Relaxed structures from a DFT study of these cases:
- a Ga vacancy with added 2 H near the interface of Al2SiO5 on GaN(0001)
- a Ga vacancy near the interface of Al2SiO5 on GaN(0001)

They can include metastable forms and reference structures, such as a clean host or a free molecule. Learned potentials proposed many of the starting structures, and made any amorphous part.

A periodic cell (Al30Ga74H6N75O76Si15, net moment 1 μB), relaxed in r2SCAN:
276
Lattice="11.4785 0 0 -0.4415 11.47 0 0.5053 -0.5656 23.5528" pbc="T T T"
N 3.589 0.929 0.024
N 7.239 8.612 0.035
N 0.996 10.14 0.032
N 0.471 1.668 0.056
N 2.697 3.967 0.078
N 8.077 5.556 0.07
N 10.283 7.85 0.054
N 9.384 10.877 0.072
Ga 8.459 0.728 0.497
Ga 5.385 1.5 0.496
Ga 7.572 3.736 0.544
Ga 3.639 7.538 0.533
Ga 10.688 3.007 0.646
Ga 4.509 4.519 0.576
Ga 1.418 5.296 0.624
Ga 9.879 6.008 0.602
Ga 6.698 6.831 0.616
Ga 0.585 8.336 0.648
Ga 5.849 9.839 0.554
Ga 2.818 10.561 0.585
Ga 2.246 2.198 0.687
Ga 8.939 9.086 0.713
Ga -0.328 11.384 0.715
N 8.473 0.691 2.478
N 5.397 1.452 2.475
N 7.599 3.741 2.507
N 4.512 4.503 2.542
N 3.616 7.567 2.528
N 5.848 9.89 2.518
N 2.757 10.627 2.547
N 2.296 2.199 2.611
N 10.693 2.983 2.591
N 1.429 5.297 2.573
N 9.832 6.043 2.56
N 6.727 6.815 2.573
N 0.561 8.339 2.581
N 8.951 9.105 2.63
N -0.342 11.384 2.632
Ga 6.715 0.195 3.167
Ga 3.647 0.933 3.197
Ga 8.912 2.472 3.171
Ga 5.833 3.237 3.166
Ga 2.757 4.004 3.198
Ga 11.147 4.77 3.211
Ga 8.052 5.525 3.165
Ga 4.947 6.289 3.159
Ga 1.88 7.064 3.219
Ga 10.275 7.819 3.225
Ga 7.158 8.603 3.187
Ga 4.081 9.351 3.162
Ga 1.007 10.12 3.232
Ga 9.354 10.902 3.221
Ga 0.534 1.706 3.25
N 6.721 0.191 5.13
N 8.928 2.466 5.129
N 5.836 3.242 5.117
N 2.75 4 5.149
N 8.056 5.52 5.119
N 4.946 6.3 5.119
N 7.159 8.608 5.137
N 4.073 9.367 5.126
N 3.635 0.941 5.156
N 0.545 1.7 5.196
N 11.148 4.762 5.158
N 1.861 7.066 5.163
N 10.267 7.831 5.175
N 0.992 10.125 5.182
N 9.369 10.894 5.168
Ga 6.707 6.8 5.708
Ga 3.638 7.58 5.738
Ga 11.578 -0.084 5.827
Ga 8.485 0.693 5.79
Ga 5.395 1.473 5.784
Ga 2.319 2.226 5.819
Ga 10.691 2.979 5.785
Ga 7.596 3.737 5.762
Ga 4.517 4.526 5.827
Ga 1.439 5.272 5.793
Ga 9.819 6.035 5.771
Ga 0.555 8.345 5.822
Ga 8.924 9.103 5.787
Ga 5.83 9.875 5.778
Ga 2.759 10.63 5.815
N 6.926 6.862 7.62
N 8.501 0.683 7.742
N 5.391 1.465 7.732
N 10.697 2.973 7.739
N 7.606 3.722 7.719
N 4.509 4.514 7.724
N 1.44 5.273 7.743
N 9.845 6.03 7.718
N 3.592 7.619 7.688
N 8.937 9.099 7.746
N 5.827 9.874 7.739
N 11.571 -0.097 7.794
N 2.304 2.21 7.788
N 0.568 8.357 7.78
N 2.753 10.614 7.785
H 4.261 6.885 7.929
Ga 6.716 0.209 8.344
Ga 8.072 5.494 8.315
Ga 3.645 0.933 8.402
Ga 0.531 1.699 8.392
Ga 8.936 2.468 8.372
Ga 5.795 3.297 8.356
Ga 2.807 4.032 8.388
Ga 11.166 4.747 8.359
Ga 1.871 7.044 8.393
Ga 10.273 7.82 8.359
Ga 7.155 8.617 8.376
Ga 4.081 9.345 8.433
Ga 9.356 10.874 8.425
Ga 0.994 10.139 8.469
H 4.858 6.103 9.499
N 8.072 5.537 10.237
N 6.712 0.215 10.271
N 8.948 2.484 10.338
N 5.813 3.255 10.319
N 11.17 4.749 10.314
N 1.896 7.049 10.327
N 10.301 7.806 10.298
N 7.138 8.563 10.307
N 3.637 0.907 10.381
N 0.499 1.685 10.361
N 2.742 3.998 10.375
N 4.069 9.289 10.383
N 9.308 10.851 10.407
N 4.929 6.235 10.512
N 0.977 10.165 10.487
Ga 5.403 1.457 10.933
Ga 2.284 2.197 10.883
Ga 7.593 3.781 10.856
Ga 9.834 6.032 10.856
Ga 6.739 6.774 10.898
Ga 0.573 8.319 10.943
Ga 5.84 9.88 10.906
Ga 8.438 0.708 10.965
Ga 10.698 2.999 10.98
Ga 1.437 5.29 10.968
Ga 8.912 9.014 11.009
Ga 11.485 -0.069 11.052
Ga 4.491 4.447 11.095
Ga 2.811 10.591 11.116
Ga 3.609 7.541 11.153
H 9.013 8.65 12.488
O 6.005 10.336 12.616
O 2.231 2.079 12.75
O 7.566 3.827 12.706
O 9.791 5.67 12.704
O 6.845 6.41 12.687
O 8.343 1.079 12.836
O 5.447 1.809 12.799
O 0.934 8.175 12.752
O 11.084 0.366 12.908
O 11.098 3.152 12.888
O 1.189 5.446 12.874
O 3.556 7.096 12.928
O 3.3 10.409 12.882
O 4.149 4.143 12.951
Al 7.104 2.255 13.411
Al 0.614 1.772 13.517
Al 11.138 4.826 13.493
Al 8.191 5.424 13.511
Al 3.859 2.224 13.615
Al 2.153 6.636 13.821
Al 9.502 0.179 13.889
O 8.136 10.088 14.018
Si 6.449 10.075 14.104
Si 0.543 8.812 14.184
Al 6.353 7.037 14.296
O 1.327 10.195 14.441
Si 2.869 10.775 14.377
Si 4.279 4.745 14.481
O 10.487 8.878 14.489
O 3.456 0.872 14.642
O 8.128 7.028 14.632
O 5.943 8.645 14.639
O 8.754 4.469 14.882
O 5.562 5.589 14.857
Al 8.829 8.629 14.861
O 7.096 2.403 15.081
O 2.951 5.5 15.125
O 1.149 7.534 15.086
O 6.47 -0.28 15.162
O 0.786 1.731 15.192
O 4.085 3.232 15.161
O 11.193 5.241 15.271
O 9.724 0.754 15.469
O 3.549 10.263 15.844
Si 9.761 4.751 16.035
Al 0.089 6.753 16.442
O 8.622 9.237 16.43
Al 1.06 0.826 16.575
Si 6.667 2.44 16.578
Al 5.607 -0.375 16.652
Al 3.626 2.402 16.777
O 5.303 1.52 16.852
O 10.104 3.365 16.862
O 0.752 10.579 16.875
Al 9.49 1.373 17.013
O 1.771 3.511 16.988
Al 2.774 5.046 16.99
O 9.693 6.11 16.961
O 6.601 3.897 17.218
O 2.685 0.976 17.306
O 1.455 6.184 17.43
O 11.148 8.15 17.406
Al 2.65 10.634 17.39
O 7.772 1.61 17.523
Al 11.71 3.242 17.715
O 3.885 6.614 17.698
O 6.705 6.79 17.727
O 4.006 3.89 17.768
Si 8.138 9.707 17.84
O 6.526 10.136 17.759
O 11.307 1.391 17.886
Si 0.381 9.427 17.973
O 9.359 -0.274 18.239
Al 8.425 6.74 18.23
O 2.016 9.059 18.195
O 4.203 10.807 18.215
Si 5.317 6.906 18.523
Al 2.406 7.332 18.454
Al 5.566 4.089 18.6
O 8.432 8.449 18.832
O 11.311 4.109 19.168
Al 5.436 10.071 19.219
O 11.233 10.196 19.211
Al 10.744 0.153 19.258
O 8.815 5.31 19.272
O 4.962 8.311 19.276
Al 7.54 1.726 19.382
O 9.163 2.542 19.436
O 6.203 2.819 19.636
O 5.386 5.593 19.551
Si 9.751 4.089 19.663
O 7.083 0.081 19.958
O 2.063 6.964 20.056
O 10.68 0.902 20.907
O 5.35 10.027 21.083
O 1.743 -0.37 21.292
O 7.666 1.969 21.339
O 1.416 2.567 21.297
O 10.111 3.81 21.29
O 2.327 4.726 21.301
O 9.387 7.307 21.289
O 6.357 7.499 21.339
O 8.042 9.864 21.336
O 4.61 2.612 21.408
O 0.235 8.646 21.444
O 2.93 9.048 21.354
Al 9.435 2.139 21.544
Si 6.242 2.933 21.511
O 6.701 4.476 21.495
Al 5.675 5.875 21.503
O 0.267 6.018 21.46
Si 2.427 6.353 21.495
O 4.056 6.681 21.498
Al 4.609 8.439 21.524
Si 6.754 10.809 21.476
Al 0.457 4.231 21.56
Al 7.932 8.145 21.686
Al 0.832 0.992 21.755
Al 3.049 3.204 21.786
Si 10.872 7.315 21.849
Si 1.52 9.593 21.808
H 4.045 0.367 22.556
H 8.543 5.002 22.603
H 9.894 10.237 22.605
N 7.179 -0.337 23.25
N 9.468 1.934 23.433
N 6.315 2.694 23.412
N 2.315 6.525 23.364
N 11.694 4.17 23.505
N 5.477 5.72 23.523
N 4.63 8.741 23.489

A periodic cell (Al30Ga74H6N75O76Si15, net moment 1 μB), relaxed in r2SCAN:
276
Lattice="11.4785 0 0 -0.4415 11.47 0 0.5053 -0.5656 23.5528" pbc="T T T"
N 3.597 0.934 0.022
N 7.252 8.625 0.016
N 1.005 10.144 0.03
N 0.479 1.672 0.053
N 2.705 3.971 0.076
N 8.094 5.556 0.055
N 10.292 7.854 0.053
N 9.394 10.883 0.065
Ga 8.469 0.734 0.491
Ga 5.394 1.502 0.494
Ga 7.582 3.739 0.538
Ga 3.64 7.551 0.507
Ga 5.858 9.844 0.543
Ga 10.697 3.011 0.643
Ga 4.517 4.517 0.56
Ga 1.428 5.302 0.625
Ga 9.892 6.011 0.602
Ga 6.726 6.842 0.576
Ga 0.593 8.342 0.649
Ga 2.827 10.565 0.581
Ga 2.253 2.2 0.683
Ga 8.948 9.093 0.706
Ga -0.319 11.388 0.712
N 8.482 0.696 2.471
N 5.405 1.456 2.474
N 7.608 3.745 2.502
N 4.527 4.512 2.535
N 6.768 6.828 2.54
N 3.622 7.583 2.509
N 5.856 9.892 2.509
N 2.764 10.632 2.545
N 2.304 2.202 2.608
N 10.701 2.988 2.587
N 1.443 5.303 2.577
N 9.843 6.044 2.558
N 0.57 8.343 2.582
N 8.961 9.11 2.623
N -0.334 11.387 2.628
Ga 4.997 6.324 3.023
Ga 6.726 0.197 3.163
Ga 3.655 0.936 3.197
Ga 0.539 1.709 3.248
Ga 8.921 2.474 3.17
Ga 5.845 3.239 3.16
Ga 2.766 4.001 3.189
Ga 11.157 4.773 3.214
Ga 8.066 5.524 3.163
Ga 1.89 7.075 3.221
Ga 10.28 7.822 3.226
Ga 7.17 8.611 3.183
Ga 4.09 9.361 3.16
Ga 1.013 10.125 3.234
Ga 9.361 10.906 3.219
H 3.937 5.827 4.773
N 6.735 0.18 5.122
N 8.937 2.464 5.124
N 5.86 3.212 5.112
N 2.768 4.007 5.15
N 8.043 5.512 5.11
N 4.818 6.283 5.054
N 7.139 8.585 5.124
N 4.077 9.392 5.127
N 3.639 0.949 5.155
N 0.546 1.699 5.191
N 11.156 4.763 5.158
N 1.876 7.074 5.173
N 10.264 7.827 5.171
N 0.993 10.124 5.182
N 9.368 10.889 5.162
Ga 11.575 -0.087 5.832
Ga 8.494 0.693 5.796
Ga 5.411 1.438 5.795
Ga 2.312 2.218 5.825
Ga 10.696 2.979 5.793
Ga 7.612 3.728 5.778
Ga 1.439 5.275 5.814
Ga 9.82 6.032 5.786
Ga 6.795 6.808 5.83
Ga 3.611 7.668 5.813
Ga 0.548 8.346 5.831
Ga 8.92 9.1 5.798
Ga 5.841 9.873 5.792
Ga 2.753 10.647 5.826
Ga 4.544 4.354 5.934
N 8.505 0.69 7.743
N 5.399 1.447 7.736
N 10.699 2.972 7.74
N 7.604 3.727 7.722
N 9.841 6.023 7.72
N 6.774 6.83 7.676
N 3.612 7.612 7.733
N 8.945 9.111 7.742
N 5.836 9.87 7.74
N 11.572 -0.1 7.792
N 2.289 2.192 7.787
N 4.483 4.44 7.77
N 1.44 5.268 7.754
N 0.578 8.348 7.783
N 2.755 10.612 7.788
H 4.331 6.923 7.991
Ga 6.728 0.193 8.35
Ga 8.006 5.553 8.291
Ga 10.264 7.816 8.35
Ga 7.151 8.546 8.341
Ga 3.648 0.933 8.406
Ga 0.522 1.69 8.397
Ga 8.934 2.48 8.376
Ga 5.811 3.278 8.386
Ga 2.781 4.009 8.408
Ga 11.154 4.755 8.363
Ga 1.883 7.036 8.413
Ga 4.095 9.351 8.449
Ga 9.354 10.868 8.422
Ga 0.993 10.135 8.471
N 8.074 5.536 10.227
N 6.714 0.214 10.276
N 8.946 2.489 10.34
N 5.816 3.246 10.335
N 11.17 4.751 10.318
N 1.889 7.054 10.344
N 10.295 7.807 10.29
N 7.149 8.57 10.293
N 3.636 0.914 10.383
N 0.494 1.685 10.364
N 2.727 3.992 10.384
N 4.067 9.304 10.393
N 9.309 10.858 10.403
N 0.975 10.168 10.487
N 4.92 6.255 10.714
Ga 9.827 6.033 10.847
Ga 5.404 1.448 10.944
Ga 2.276 2.192 10.892
Ga 7.594 3.792 10.856
Ga 6.75 6.782 10.858
Ga 0.556 8.324 10.944
Ga 5.853 9.873 10.903
Ga 8.44 0.713 10.963
Ga 10.695 3.002 10.981
Ga 1.432 5.293 10.977
Ga 8.91 9.019 10.999
Ga 11.481 -0.069 11.052
Ga 4.48 4.436 11.074
Ga 2.807 10.601 11.117
Ga 3.581 7.576 11.179
H 9.052 8.685 12.485
O 5.994 10.324 12.619
O 7.558 3.833 12.708
O 9.791 5.672 12.702
O 6.864 6.438 12.671
O 8.338 1.079 12.837
O 5.443 1.803 12.81
O 2.224 2.065 12.757
O 0.9 8.186 12.753
O 11.078 0.363 12.911
O 11.096 3.153 12.891
O 1.19 5.448 12.885
O 3.291 10.433 12.885
O 4.127 4.13 12.95
O 3.537 7.152 12.965
Al 7.101 2.258 13.41
Al 0.604 1.769 13.521
Al 11.134 4.828 13.493
Al 8.189 5.427 13.504
Al 3.853 2.223 13.618
Al 2.148 6.631 13.844
Al 9.494 0.174 13.886
O 8.127 10.085 14.026
Si 6.44 10.071 14.107
Si 0.531 8.816 14.189
Al 6.345 7.042 14.279
O 1.322 10.196 14.449
Si 2.861 10.782 14.383
Si 4.277 4.737 14.475
O 10.481 8.885 14.521
O 8.12 7.024 14.631
O 3.446 0.879 14.662
O 5.94 8.644 14.652
O 5.561 5.586 14.832
O 8.751 4.471 14.877
Al 8.819 8.626 14.865
O 7.098 2.401 15.082
O 2.953 5.495 15.13
O 1.14 7.536 15.092
O 6.462 -0.279 15.162
O 0.773 1.73 15.197
O 4.089 3.23 15.166
O 11.19 5.239 15.274
O 9.718 0.746 15.467
O 3.544 10.264 15.848
Si 9.756 4.752 16.032
Al 0.082 6.754 16.446
O 8.61 9.213 16.442
Al 1.056 0.819 16.574
Si 6.663 2.441 16.577
Al 5.6 -0.375 16.651
Al 3.62 2.397 16.776
O 5.301 1.519 16.857
O 10.098 3.363 16.858
O 0.745 10.573 16.88
Al 9.488 1.378 17.005
O 1.772 3.507 16.981
Al 2.773 5.041 16.988
O 9.689 6.111 16.959
O 6.596 3.898 17.216
O 2.677 0.973 17.313
O 1.455 6.182 17.427
O 11.146 8.142 17.428
Al 2.645 10.633 17.395
O 7.773 1.616 17.524
Al 11.709 3.239 17.703
O 3.887 6.618 17.698
O 6.703 6.792 17.733
O 4 3.887 17.773
Si 8.133 9.704 17.847
O 6.521 10.136 17.762
O 11.302 1.39 17.884
Si 0.378 9.424 17.982
O 9.356 -0.277 18.24
Al 8.425 6.745 18.229
O 2.014 9.059 18.199
O 4.198 10.808 18.218
Al 2.404 7.331 18.447
Si 5.315 6.91 18.525
Al 5.562 4.09 18.598
O 8.423 8.45 18.849
O 11.314 4.113 19.154
Al 5.435 10.077 19.219
O 11.233 10.198 19.219
Al 10.742 0.154 19.253
O 8.818 5.315 19.273
O 4.96 8.313 19.288
Al 7.543 1.732 19.377
O 9.167 2.548 19.441
O 6.208 2.826 19.638
O 5.382 5.593 19.553
Si 9.758 4.096 19.657
O 7.083 0.091 19.955
O 2.074 6.966 20.053
O 10.686 0.906 20.903
O 5.359 10.033 21.081
O 1.753 -0.365 21.291
O 7.672 1.973 21.339
O 1.422 2.571 21.296
O 10.125 3.818 21.285
O 2.337 4.728 21.299
O 9.4 7.309 21.285
O 6.367 7.499 21.332
O 2.938 9.053 21.347
O 8.052 9.877 21.327
O 4.616 2.611 21.409
O 0.245 8.651 21.443
Al 9.443 2.145 21.534
Si 6.248 2.935 21.505
O 6.704 4.48 21.498
Al 5.68 5.879 21.492
O 0.286 6.024 21.462
Si 2.428 6.355 21.492
O 4.061 6.683 21.504
Al 4.616 8.442 21.506
Si 6.761 10.818 21.47
Al 0.467 4.234 21.561
Al 7.944 8.156 21.662
Al 0.837 0.995 21.751
Al 3.056 3.205 21.782
Si 10.884 7.32 21.848
Si 1.53 9.598 21.805
H 4.054 0.372 22.554
H 8.575 4.994 22.587
H 9.905 10.244 22.599
N 7.188 -0.332 23.246
N 9.478 1.94 23.426
N 6.325 2.695 23.409
N 2.319 6.528 23.362
N 11.705 4.173 23.504
N 5.488 5.726 23.528
N 4.639 8.751 23.476

A periodic cell (Al30Ga74H6N75O76Si15, charge -1), relaxed in r2SCAN:
276
Lattice="11.4785 0 0 -0.4415 11.47 0 0.5053 -0.5656 23.5528" pbc="T T T"
N 3.598 0.926 0.019
N 7.25 8.61 0.029
N 1.006 10.138 0.028
N 0.479 1.665 0.053
N 2.706 3.965 0.076
N 8.087 5.555 0.068
N 10.294 7.848 0.051
N 9.394 10.876 0.067
Ga 8.47 0.727 0.497
Ga 5.394 1.497 0.495
Ga 7.582 3.736 0.545
Ga 3.65 7.537 0.533
Ga 10.698 3.006 0.646
Ga 4.518 4.519 0.577
Ga 1.427 5.297 0.624
Ga 9.888 6.007 0.605
Ga 6.707 6.83 0.616
Ga 0.597 8.333 0.649
Ga 5.858 9.835 0.554
Ga 2.83 10.556 0.586
Ga 2.255 2.193 0.685
Ga 8.949 9.084 0.713
Ga -0.318 11.38 0.715
N 8.483 0.691 2.474
N 5.407 1.448 2.471
N 7.609 3.742 2.507
N 4.52 4.501 2.542
N 3.627 7.564 2.517
N 5.86 9.886 2.511
N 2.768 10.62 2.541
N 2.303 2.192 2.606
N 10.701 2.981 2.588
N 1.437 5.295 2.568
N 9.84 6.042 2.559
N 6.736 6.815 2.568
N 0.575 8.335 2.576
N 8.963 9.103 2.626
N -0.331 11.379 2.629
Ga 6.726 0.189 3.167
Ga 3.655 0.923 3.197
Ga 8.921 2.47 3.174
Ga 5.843 3.231 3.159
Ga 2.759 3.998 3.19
Ga 11.156 4.77 3.215
Ga 8.06 5.529 3.173
Ga 4.955 6.294 3.166
Ga 1.897 7.063 3.23
Ga 10.29 7.819 3.231
Ga 7.17 8.602 3.193
Ga 4.092 9.342 3.174
Ga 1.02 10.113 3.239
Ga 9.364 10.9 3.223
Ga 0.54 1.701 3.25
N 6.733 0.188 5.124
N 3.642 0.931 5.15
N 8.933 2.468 5.128
N 5.842 3.235 5.114
N 2.751 3.988 5.141
N 8.063 5.527 5.125
N 4.959 6.296 5.116
N 7.175 8.606 5.136
N 4.091 9.358 5.117
N 0.548 1.696 5.191
N 11.155 4.76 5.156
N 1.877 7.057 5.156
N 10.283 7.832 5.172
N 1.005 10.118 5.181
N 9.379 10.896 5.165
Ga 4.517 4.525 5.746
Ga 6.718 6.811 5.724
Ga 11.591 -0.093 5.832
Ga 8.493 0.692 5.795
Ga 5.402 1.458 5.778
Ga 2.323 2.209 5.812
Ga 10.699 2.98 5.791
Ga 7.605 3.743 5.763
Ga 1.446 5.279 5.8
Ga 9.831 6.04 5.777
Ga 3.651 7.576 5.837
Ga 0.58 8.333 5.842
Ga 8.941 9.103 5.794
Ga 5.837 9.867 5.788
Ga 2.777 10.609 5.831
N 8.504 0.692 7.742
N 5.39 1.471 7.723
N 10.703 2.98 7.74
N 7.605 3.738 7.715
N 4.476 4.434 7.693
N 1.441 5.275 7.742
N 9.837 6.039 7.717
N 6.814 6.846 7.663
N 3.633 7.592 7.7
N 8.951 9.105 7.742
N 5.839 9.877 7.735
N 11.579 -0.097 7.792
N 2.307 2.199 7.777
N 0.571 8.349 7.786
N 2.765 10.625 7.786
H 5.873 6.676 8.032
H 4.602 5.376 8.081
Ga 6.716 0.196 8.346
Ga 8.069 5.525 8.323
Ga 3.648 0.917 8.412
Ga 0.529 1.692 8.395
Ga 8.943 2.477 8.376
Ga 5.838 3.245 8.382
Ga 2.723 3.993 8.409
Ga 11.164 4.77 8.362
Ga 1.977 7.062 8.39
Ga 10.29 7.827 8.368
Ga 7.179 8.624 8.372
Ga 4.079 9.259 8.42
Ga 9.364 10.873 8.424
Ga 1.013 10.125 8.464
N 8.08 5.544 10.237
N 6.715 0.218 10.271
N 8.951 2.49 10.337
N 5.82 3.248 10.314
N 11.173 4.755 10.315
N 1.904 7.052 10.332
N 10.308 7.811 10.305
N 7.155 8.561 10.3
N 3.643 0.911 10.38
N 0.505 1.686 10.361
N 2.738 3.989 10.367
N 4.937 6.233 10.442
N 4.075 9.292 10.381
N 9.314 10.856 10.403
N 0.986 10.166 10.487
Ga 5.405 1.458 10.941
Ga 2.294 2.196 10.89
Ga 7.594 3.798 10.854
Ga 9.831 6.041 10.858
Ga 6.665 6.754 10.87
Ga 0.595 8.313 10.938
Ga 5.842 9.864 10.891
Ga 11.493 -0.075 11.044
Ga 8.441 0.71 10.958
Ga 10.704 3.006 10.973
Ga 4.512 4.534 11.034
Ga 1.449 5.305 10.957
Ga 8.909 9.009 11.01
Ga 3.685 7.479 11.105
Ga 2.83 10.577 11.103
H 9.055 8.698 12.499
O 6.026 10.324 12.605
O 7.578 3.836 12.705
O 9.813 5.677 12.711
O 6.924 6.454 12.683
O 8.35 1.085 12.833
O 5.459 1.812 12.806
O 2.235 2.071 12.755
O 0.922 8.188 12.763
O 11.088 0.367 12.906
O 11.108 3.155 12.889
O 4.135 4.136 12.934
O 1.204 5.455 12.872
O 3.555 7.145 12.937
O 3.317 10.5 12.883
Al 7.114 2.266 13.405
Al 0.617 1.771 13.512
Al 11.16 4.832 13.485
Al 8.21 5.44 13.505
Al 3.87 2.259 13.605
Al 2.155 6.671 13.801
Al 9.508 0.183 13.883
O 8.142 10.098 14.031
Si 6.455 10.077 14.098
Si 0.551 8.838 14.191
Al 6.374 7.052 14.272
Si 4.278 4.77 14.447
O 1.346 10.22 14.442
Si 2.879 10.823 14.379
O 10.501 8.922 14.52
O 3.464 0.922 14.68
O 8.148 7.041 14.663
O 5.96 8.653 14.653
O 5.565 5.609 14.826
O 8.746 4.481 14.888
Al 8.84 8.644 14.868
O 7.115 2.403 15.08
O 2.951 5.514 15.116
O 1.151 7.554 15.095
O 6.471 -0.274 15.154
O 0.78 1.723 15.19
O 4.106 3.262 15.158
O 11.197 5.245 15.269
O 9.725 0.756 15.467
O 3.556 10.289 15.844
Si 9.764 4.761 16.029
Al 0.101 6.759 16.436
O 8.644 9.246 16.443
Al 5.611 -0.373 16.643
Al 1.064 0.823 16.571
Si 6.671 2.444 16.571
Al 3.632 2.391 16.738
O 5.311 1.519 16.847
O 10.104 3.368 16.856
O 0.758 10.575 16.877
Al 9.494 1.391 17.002
O 1.766 3.513 16.959
Al 2.779 5.039 16.96
O 9.705 6.111 16.967
O 6.597 3.897 17.218
O 2.684 0.979 17.314
O 1.467 6.18 17.422
O 11.161 8.141 17.429
Al 2.657 10.64 17.391
O 7.778 1.618 17.522
Al 11.715 3.245 17.698
O 3.897 6.616 17.694
O 6.716 6.789 17.736
O 3.996 3.877 17.762
Si 8.147 9.712 17.847
O 6.533 10.136 17.76
O 11.31 1.394 17.881
Si 0.391 9.425 17.979
Al 8.437 6.743 18.228
O 2.028 9.06 18.197
O 4.211 10.808 18.216
O 9.358 -0.268 18.252
Al 2.414 7.326 18.445
Si 5.325 6.902 18.523
Al 5.554 4.079 18.593
O 8.437 8.451 18.84
O 11.32 4.107 19.157
Al 5.443 10.069 19.215
O 11.244 10.204 19.213
Al 10.751 0.16 19.251
O 8.827 5.314 19.275
O 4.97 8.308 19.28
Al 7.547 1.727 19.376
O 9.171 2.545 19.436
O 5.386 5.584 19.548
O 6.209 2.818 19.635
Si 9.763 4.091 19.658
O 7.089 0.085 19.959
O 2.074 6.961 20.051
O 10.69 0.905 20.904
O 5.359 10.026 21.079
O 1.754 -0.371 21.291
O 7.676 1.972 21.337
O 1.426 2.566 21.297
O 10.125 3.81 21.285
O 2.336 4.725 21.299
O 9.398 7.308 21.286
O 6.369 7.494 21.333
O 2.94 9.046 21.347
O 8.05 9.864 21.333
O 4.619 2.614 21.407
O 0.246 8.644 21.44
Al 9.444 2.14 21.54
Si 6.252 2.933 21.508
O 6.714 4.476 21.492
Al 5.685 5.872 21.499
O 0.275 6.016 21.454
Si 2.439 6.352 21.49
O 4.067 6.679 21.492
Al 4.62 8.436 21.516
Si 6.762 10.809 21.474
Al 0.467 4.231 21.562
Al 7.942 8.144 21.68
Al 0.841 0.99 21.753
Al 3.058 3.204 21.785
Si 10.883 7.314 21.848
Si 1.531 9.591 21.806
H 4.055 0.362 22.552
H 8.553 5.001 22.6
H 9.904 10.235 22.601
N 7.189 -0.337 23.246
N 9.477 1.934 23.429
N 6.325 2.693 23.409
N 2.324 6.523 23.356
N 11.703 4.169 23.503
N 5.487 5.717 23.517
N 4.641 8.738 23.48
